DFT-r2SCAN gives Suzuki-type Li₆MgCl₈ a V/N of 18.1 Å³/atom.